First-principles data

Calculations on a Ta-for-Os substitution in rhombohedral OsPtLi2O6 (space group R-3) (1 out of 4) with DFT (PBE) yield a lattice constant a of 5.150 Å, a lattice constant c of 13.41 Å, a mean distance from the doped site to its 6 nearest neighbours of 1.978 Å and a change in volume per atom of 0.983 %.
Calculations on a Ni-for-Cu substitution in orthorhombic Al2CuMg (space group Cmcm) (25% Ni-doped) with DFT (PBE) yield a lattice constant a of 3.989 Å, a lattice constant b of 9.247 Å, a lattice constant c of 7.130 Å, a mean distance from the doped site to its 9 nearest neighbours of 2.561 Å and a change in volume per atom of -1.155 %.
With r2SCAN meta-GGA, we obtain for an Al-for-Ga substitution in tetragonal Ga4Ti2Y (space group I4/mmm) (1 out of 16) a lattice constant a of 6.722 Å, a lattice constant c of 5.451 Å, a mean distance from the doped site to its 9 nearest neighbours of 2.789 Å and a change in volume per atom of 0.172 %.
Calculations on an ultrathin sheet of Bi3Sb3Se4Te5 with DFT-LDA yield a lattice constant a of 4.149 Å, a lattice constant b of 10.98 Å and a height between the outermost atoms of 7.207 Å.
With r2SCAN meta-GGA, we obtain for a Ta-for-vanadium substitution in rhombohedral CrVCSi (space group R3m) (14.3% Ta-doped) a lattice constant a of 2.948 Å, a lattice constant c of 18.47 Å, a mean distance from the doped site to its 3 nearest neighbours of 2.213 Å and a change in volume per atom of 1.195 %.
Calculations on a Ge-for-Si substitution (8-fold site) in tetragonal In4BaSi3 (space group P4/mmm) (16.7% Ge-doped) with DFT (PBE) yield a lattice constant a of 4.738 Å, a lattice constant c of 9.510 Å, a mean distance from the doped site to its 8 nearest neighbours of 3.004 Å and a change in volume per atom of 1.121 %.
Calculations on monoclinic ordered In0.5Ga1.5O3 (space group Cm) with DFT (PBEsol) yield a lattice constant a of 12.60 Å, a lattice constant b of 3.141 Å and a lattice constant c of 5.942 Å.
Calculations on tetragonal Ni2CeSiGe (space group I4mm) with DFT (PBE) yield a lattice constant a of 4.086 Å, a lattice constant c of 9.679 Å, a density of 7.362 g/cm³, a mean distance to the nearest neighbour of 2.491 Å and a shortest distance between two atoms of 2.314 Å.
With DFT (PBE), we obtain for hcp lutecium a lattice constant a of 3.507 Å, a lattice constant c of 5.473 Å, a density of 9.970 g/cm³, a mean distance to the nearest neighbour of 3.404 Å and a shortest distance between two atoms of 3.404 Å. Measurements on Lu (P63/mmc) find a = 3.5, c = 5.55 Å (cph) and a density of 9.841 g/cm³ (hexagonal).
With r2SCAN meta-GGA, we obtain for a N-for-S substitution in defect chalcopyrite zinc gallium sulfide (space group I-4) (1 out of 20) a lattice constant a of 5.280 Å, a lattice constant c of 10.34 Å, a mean distance from the doped site to its 3 nearest neighbours of 1.960 Å and a change in volume per atom of -1.748 %.
Calculations on an Au-for-Cu substitution in trigonal Al3CuNi (space group P-3m1) (1 out of 6) with r2SCAN meta-GGA yield a lattice constant a of 4.083 Å, a lattice constant c of 9.854 Å, a mean distance from the doped site to its 11 nearest neighbours of 2.665 Å and a change in volume per atom of 1.799 %.
Calculations on a Hf-for-Y substitution in rhombohedral Al2YLaO6 (space group R32) (1 out of 4) with DFT (PBEsol) yield a lattice constant a of 5.292 Å, a lattice constant c of 12.88 Å, a mean distance from the doped site to its 3 nearest neighbours of 2.144 Å and a change in volume per atom of -0.478 %.